- MgPd8Sn2 [Immm]: r2SCAN theoretical band gap in the presence of spin-orbit coupling 0.00 eV
- BaGaGe [P-6m2, no. 187]: r2SCAN 450 nm reflectance 34 %, 550 nm reflectance 44 %, 633 nm reflectance 39 %, 650 nm reflectance 37 %
- V3Cu2 [I4/mmm, no. 139]: r2SCAN d ln M/d ln V 4.05, modulus of hydrostatic compression 153 GPa
- ThFe2Si2 [I4/mmm, no. 139]: r2SCAN N(EF) 0.48 per eV per atom
- BaAuGa2Sn [I4mm]: r2SCAN lightness in the CIE L*a*b* color space 79, CIE 1976 a* coordinate 1, CIELAB yellow-blue coordinate b* -1, C* 1
- K2TlBiF6 [R3, no. 146]: r2SCAN K 3p orbital occupancy per atom 6.0, occupied K 3p band centre relative to the VBM -11.36 eV, Tl 6s orbital occupancy per atom 1.9, occupied Tl 6s band centre relative to the VBM -2.41 eV, Tl 6p orbital occupancy per atom 0.4, occupied Tl 6p band centre relative to the VBM -3.04 eV
- SrPb2(BO3)2 [P-3, no. 147]: r2SCAN+rVV10 hole effective mass in the ab plane 4.5 m₀, effective mass of holes in the c direction 3.4 m₀
- CaMnNb2N4 [Cmcm, no. 63]: r2SCAN highest spin moment in any atom-centred sphere 2.53 μB
- PtPb [P63/mmc, no. 194]: r2SCAN N(EF) 0.48 per eV per atom
- CaMg2Cu9 [P63/mmc]: r2SCAN heat of formation -0.1 eV/atom
- Y3Cu4Si4 [Immm, no. 71]: r2SCAN Cu–Si nearest-neighbor distance 2.28 angstrom, Y–Si nearest-neighbor distance 3.02 angstrom, Y–Cu nearest-neighbor distance 3.03 angstrom
- Ba3Pd4In4 [Immm, no. 71]: r2SCAN Ba 5p orbital occupancy per atom 5.9, normalized first moment of the occupied Ba 5p projected density of states about EF -13.67 eV, Pd 4d orbital occupancy per atom 9.5, normalized first moment of the occupied Pd 4d projected density of states about EF -2.76 eV, In 5s orbital occupancy per atom 1.3, normalized first moment of the occupied In 5s projected density of states about EF -5.38 eV